Compound & Symmetry & Case & Theory & Result \\
\hline
B20 NiSi & P213 & - & rSCAN & average DOS within approximately ±0.2 eV of the Fermi level 0.311 states/eV per atom \\
ZrPtSn2S8 & #12 & - & PET-OMAD-S (machine-learned potential) & B0 38 GPa \\
NbTa3Co7Cu & #156 & - & GGA-PBEsol & heat of formation -0.2 eV per atom \\
Zr3NbAl2C2 & #156 & - & PBEsol+DMFT & largest persistent d-electron local moment in the paramagnet 0.059 μ_B; max. instantaneous d moment 1.696 μ_B; mass enhancement m*/m 1.028 \\
MgTiF6 & P-31c & +1.5% uniaxial strain along [0001] & r²SCAN & V/N 12 Å³/atom \\
InPbSb & #160 & - & LAK & average DOS within approximately ±0.2 eV of the Fermi level 0.351 states/eV per atom \\
Ti10B5CSi4 & Pm & - & r²SCAN+D3(BJ) & average DOS within approximately ±0.4 eV of the Fermi level 0.436 states/eV per atom \\
Mg3Zn4Te7 & #8 & - & GGA-PBEsol & polycrystalline transverse sound velocity 1.882 km/s; θD^el 201.8 K \\